LDA predicts that the (10-10) facet of ZrAuIn (space group #189) (12.4-Å-thick slab) has a near-Fermi-level density of states (DOS, window half-width ≈ 0.2 eV) of 0.829 states/eV per atom.